Calculated properties

W(734) surface in Im3̄m, miscut from (211), without reconstruction by LDA on rescaled PBEsol geometries (remark: not checked against measurements) -> work function φ 4.63 eV [measured: W (Im-3m): work function 4.53 eV (clean surface)]
Co in P6₃/mmc, brittle cleavage along a (0001) sheet of Cr solutes occupying Co lattice sites, 4.78 Cr atoms/nm² (1 per 4 primitive surface cells), charge-neutral supercell, cleaved between atomic layers 1.98 Å apart, Cr on the relaxed cleavage surface by PBEsol -> work function φ (of the face with Cr) 5.07 eV
Mg(101̄0) surface in P6₃/mmc, 16.5 Å thick slab, relaxed (1×1) surface, cleaved between atomic layers 1.83 Å apart by r2SCAN -> work function φ 3.70 eV [measured: Mg (hcp, P63/mmc): work function 3.64 eV (photoelectric)]
TiN in Fm3̄m, (7 11 9)-oriented surface, unreconstructed, vicinal to N-terminated (111), lowest-energy edge termination in PBEsol at midway chemical potentials, least-coordinated atom N (3 neighbours), 1 N atom per period fewer than bulk plus terraces by RPBE on rescaled PBEsol geometries (remark: not checked against measurements) -> work function φ 5.47 eV
AlAs in F-43m, (111) surface, 19.7 Å slab, relaxed in the 1×1 cell, cut between atomic planes 2.46 Å apart, with Al outermost on one side and As on the other by r2SCAN (remark: may depend on the slab's thickness) -> work function φ (on the side cut with Al outermost) 3.90 eV, work function φ (on the side cut with As outermost) 5.36 eV
Mo in Im3̄m, brittle cleavage along a (100) sheet of S solutes occupying Mo lattice sites, 2.52 S atoms/nm² (1 per 4 primitive surface cells), charge-neutral supercell, cleaved between atomic layers 1.58 Å apart, S on the relaxed cleavage surface by r2SCAN (remark: r2SCAN probably overstates the clean faces' magnetism) -> work function φ (of the face with S) 3.41 eV
Pt(111) under 1.5% of biaxial tension by PBEsol -> work function φ 5.78 eV
Ir in Fm-3m, cleavage through a sheet of Y on Ir sites in the (111) plane, 3.91 Y per nm² or 1 per 4 primitive cells of the plane, neutral cell, cut between atomic planes 2.22 Å apart, with Y on the relaxed surface after cleaving by r2SCAN -> work function φ (of the face with Y) 3.25 eV
CoSi₂ in Fm3̄m, brittle cleavage along a (111) sheet of Ru solutes occupying Co lattice sites, CaF2-type structure, Ru areal density 2.05 nm⁻² or 1 per 4 in-plane primitive cells, neutral supercell, cut between layers spaced 1.53 Å, Si outermost on both faces, Ru residing on the relaxed cleaved surface by r2SCAN -> work function φ (of the face with Ru) 5.11 eV